| formula | system | theory | remark | ground-state partial charge on Ir from Bader analysis [e] | QTAIM charge of Ir in the presence of the core hole, including the hole's charge [e] | range of initial-state Ir 4f7/2 core-level shifts among like atoms (max − min) [eV] |
|---|---|---|---|---|---|---|
| Ir(111) surface with a 1/4 ML (2×2) oxygen overlayer in fcc hollow sites | surface Ir atom (bonded to 9 Ir, and to O of the adsorbate; 1.2 Å below the adsorbate-free surface's top heavy atom; one of 2 alike) beside reacted O3 (split into O2 (on Ir) and O (on Ir)), surface concentration Γ = 0.98 nm⁻² | r2SCAN on r2SCAN+rVV10 geometries | other products may be lower | 0.21 | 0.04 | 0.11 |